DFT results

With ωB97X-D3(BJ), we obtain for the product complex of the gas-phase ligand exchange Rh(CH3)F5 + Al(CH3)3 → Rh(CH3)2F4 + Al(CH3)2F (quartet) a F···Al separation in the shorter of the additional bonds joining the reactants of 1.80 Å, a F-Al Mayer bond index for the shorter of the additional bonds between the reactant fragments of 0.62, a F···Al separation in the longer of the additional bonds joining the reactants of 1.82 Å, a Mayer BO (F-Al, longer additional reactant–reactant bond) of 0.60, a sum of Hirshfeld charges on the atoms of the first reactant of -0.46 e and an integrated spin density on the atoms of reactant 1 of 1.88.